First-principles data

[HSE06-D3(BJ)//r2SCAN+rVV10] pristine (110) facet of InP, reaction PH2C(CH3)3(g) → PHC(CH3)3* + H* (dissociative adsorption; PHC(CH3)3 goes to the In atom and H to the P atom) at two top atoms that surface each other across a trough (bare In and bare P), lateral cell size 1.47 nm² (remark: r2SCAN+rVV10 missed its lab check on barriers): E_a (from the adsorbed state) = 0.69 eV, ΔE_TS (vs. separated reactants) = -0.65 eV, E_a (reverse) = 0.13 eV
[r2SCAN ΔSCF on r2SCAN+rVV10 geometries] clean (0001) surface of ruthenium, Cl atom (in ClGa; bonded to Ga) of reacted GaCl3 (split into ClGa (on Ru) and 2 × Cl (on Ru)), at a coverage of 0.99/nm² (remark: its lab check passed, but had no case like this; other products may be lower; a charge-transfer final state, so the main line may lie higher): Cl 2p3/2 core-level binding energy relative to E_F (calibrated against one experimental peak) = 198.25 eV
[PBEsol + transition-state theory with r2SCAN vibrations] ruthenium silicide Ru2Si in Pnma, 0.2 at% Si above stoichiometry (remark: the same calculation in r2SCAN missed its lab check on diffusion in compounds; a lower path may exist): Arrhenius activation energy of the c-axis mass-transport diffusion coefficient of Ru (not the tracer coefficient) at 300 °C = 2.67 eV, lg D of Ru parallel to c at 100 °C, mass-transport diffusivity rather than tracer diffusivity, D in cm² s⁻¹ = -40.6, lg D of Ru parallel to c at 300 °C, mass-transport diffusivity rather than tracer diffusivity, D in cm² s⁻¹ = -27.9, lg D of Ru parallel to c at 400 °C, mass-transport diffusivity rather than tracer diffusivity, D in cm² s⁻¹ = -24.5
[r2SCAN on r2SCAN+rVV10 geometries] amorphous SiO2 with 4.1 Si-CH3 groups/nm², C atom (in a molecule with no bond to the surface; bonded to 3 H and C; one of 4 alike) of intact adsorbed Si(OEt)4, at a coverage of 0.69/nm² (remark: one small patch, and a learned potential made the glass): ground-state Bader charge of C = 0.00 e, QTAIM charge of C in the presence of the core hole, including the hole's charge = -1.12 e, adsorbate's uptake of Bader electrons in response to core ionisation (overstates the charge transfer) = 0.04, max–min spread in initial-state C 1s chemical shifts among like atoms = 0.32 eV
[r2SCAN+rVV10] hydroxylated m-ZrO2(-111) with 4.5 × 10¹⁴ bridging OH/cm², reaction C5H7O2* + H2O → Hacac + OH* at a full inhibitor layer of acetylacetone (enol) (bound by Hacac + OH* → C5H7O2* + H2O; 3.0 per nm²), slab cell with a surface area of 1.33 nm²: QTAIM charge of the reacting H atom at the transition state = 0.63 e
[ωB97X-D3(BJ)] gaseous CoCl2Br⁺, quartet, rearranged, cation of: bromodichlorocobalt: zero-point vibrational energy (ZPVE) = 0.085 eV
[one-shot HSE06 on r2SCAN+rVV10 orbitals and geometries] unsupported (0001) nanosheet of 4 cation layers taken from the wurtzite polymorph of ZnO (P6_3mc), (2×2) surface cell, OH⁻ on the positive face and H⁺ on the negative face, 2 of each added per 36 Å² (remark: not checked against measurements; rough, as the bare film leaves this phase): reaction energy relative to the bare film per pair of charges added to the surfaces, with uptake of H2O (negative if favorable) = -1.619 eV
[ωB97M-V//ωB97X-D3(BJ)] gaseous Ta(NMe2)4⁺, cation of: tetrakis(dimethylamido)tantalum: ground-state spin multiplicity (2S + 1) = 1
[transition-state theory on r2SCAN+rVV10] bare molybdenum(110), reaction MoCl5 → MoCl4* + Cl* at a full inhibitor layer of 1-octanethiol (bound by OctSH → C8H17S* + ½ H2; 5.9 per nm²), 1.54 nm² supercell, gas pressure 10 Pa (remark: not checked against measurements; from a constrained structure, not a true saddle; the adsorbed precursor is ionized, so this holds only at about one per cell; the top may be a constrained point on the way into the layer; with estimated vibrations): log10 of the prefactor of the reaction from the adsorbed state in s⁻¹ at 400 °C = 12.2, lg(k/s⁻¹) for the reaction starting from the adsorbed state, 400 °C = -10.5
[transition-state theory on r2SCAN+rVV10] Cu2O(100) with 5.6 bridging OH per nm² (a model of copper's native oxide), reaction MoOCl4 → MoOCl3* + Cl*, 1.43 nm² cell, gas at 10 Pa (remark: this method missed its lab check on sticking probabilities; a spin crossing wasn't calculated; an electron probably moves on adsorption): log10 of the prefactor of the reaction from the adsorbed state in s⁻¹ at 250 °C = 12.5, lg(k/s⁻¹) for the reaction starting from the adsorbed state, 250 °C = 7.2
[HSE06 on r2SCAN geometries] amorphous In-Ga-Zn oxide (In:Ga:Zn = 5:1:6), O atom (bonded to 2 In and 2 Zn; 3.66 Å from the defect) at an O vacancy (charge 0; the missing O was bonded to 2 In and 2 Zn; nearest metals Zn at 2.1 Å, In at 2.3 Å, Zn at 2.3 Å, In at 2.5 Å and Zn at 2.9 Å) (remark: such values missed their lab check; a learned potential made the glass; it may ionize in a larger cell): nuclear quadrupole coupling constant C_Q of ¹⁷O = 2.00 MHz
[HSE06-D3(BJ)//r2SCAN+rVV10] a-Ta2O5 with a surface OH coverage of 4.7 per nm², reaction RuCpEt(CO)2 → Ru(C5H5)Et(CO)* + CO (RuCpEt(CO)2 = dicarbonyl(cyclopentadienyl)(ethyl)ruthenium), slab cell with a surface area of 1.27 nm² (remark: not checked against measurements; one patch of a glass that a learned potential made; the slab has a lower form): energy of the adsorbed products relative to the separated reactants = 0.60 eV, reaction energy to the fully separated products, referenced to the separated reactants = 0.85 eV, desorption energy of the gaseous by-product = 0.25 eV